Q: What does r2SCAN+rVV10 give for C32H36N2 in P-1?
A: The incompressibility is 12 GPa.

Q: What does r2SCAN give for La3Ge in Pnma?
A: The ΔEf is -0.56 eV/atom.

Task: estimate the r2SCAN result for As3Sc8SeTe4 in R-3m.
Answer: mean Bader charge on scandium atoms 1.59 e, mean Bader charge on arsenic atoms -1.94 e, mean Bader charge on tellurium atoms -1.34 e and mean Bader charge on selenium atoms -1.57 e

Task: estimate the r2SCAN+rVV10 result for C10H8CdCl2I2N2 in P2_1/c.
Answer: pressure coefficient of the band gap dE_g/dP 15.8 meV/GPa, calculated band-gap deformation potential dE_g/d ln V -0.14 eV, calculated slope of the minimum direct gap vs. ln(V/V0) 0.79 eV and bulk modulus under hydrostatic loading 8.9 GPa